RPBE + transition-state theory with r²SCAN vibrations gives tetragonal niobium trialuminide (I4/mmm) (tI8 (D0_22) structure, exact stoichiometry) (remark: the same calculation in r2SCAN missed its lab check on diffusion in compounds; leaves out a mechanism that could be faster; a lower path may exist) an Arrhenius activation energy of the c-axis mass-transport diffusion coefficient of Nb (not the tracer coefficient) at 300 °C of 4.56 eV, a log₁₀ of the c-axis Nb diffusivity for net mass transport (not the tracer diffusivity) in cm²/s at 100 °C of -61.3, a log₁₀ of the c-axis Nb diffusivity for net mass transport (not the tracer diffusivity) in cm²/s at 300 °C of -39.8 and a log₁₀ of the c-axis Nb diffusivity for net mass transport (not the tracer diffusivity) in cm²/s at 400 °C of -33.9.